Calculated properties

When CaMg2AsP (space group P3m1) (3 + 3 superlattice) is calculated with DFT-r2SCAN, the average lattice thermal conductivity at room temperature is 5.157 W/m·K, the lattice thermal conductivity perpendicular to the c axis at room temperature is 6.129 W/m·K, the c-axis phonon thermal conductivity κph at room temperature is 3.214 W/m·K and the average κL at room temperature (isotopically pure) is 5.231 W/m·K.